First-principles data

Calculations on Ag2In2SeS3 in C2 (gap: HSE06, wavelength: 589, thickness: 500) with r²SCAN with independent particles and HSE06's gap, where absorption reaches 1 per μm yield a threshold energy hν for an absorption coefficient of 1 per micron of 1.45 eV.

Calculations on ordered Mg0.25Cd0.75Se in P-43m (gap: HSE06, wavelength: 589, thickness: 500) with r²SCAN+rVV10 with independent particles and HSE06's gap, where absorption reaches 1 per μm yield a threshold energy hν for an absorption coefficient of 1 per micron of 2.06 eV.

Calculations on Re3Se4Cl in P-1 (gap: G0W0, wavelength: 589, thickness: 500) with r²SCAN+rVV10 with independent particles and G0W0's gap, where absorption reaches 1 per μm (remark: by direct transitions alone, 0.19 eV above the indirect gap) yield a threshold energy hν for an absorption coefficient of 1 per micron of 2.11 eV.